{"compound": "hexagonal Ni2ZrSb", "space_group": "P63/mmc, No. 194", "method": "PBEsol + spin-orbit coupling", "resistivity at 300 K (a) [μΩ cm]": 40, "resistivity at 300 K (c) [μΩ cm]": 150}